DFT results

formula; space group; theory; elastic modulus c45 [GPa]; elastic modulus c46 [GPa]; elastic modulus c56 [GPa]
C9H14Br2O2; P-1; r2SCAN+rVV10; 0.1; 0.3; -1.3
triclinic S8 V9; P1; r²SCAN; -0.1; 2.0; 0.0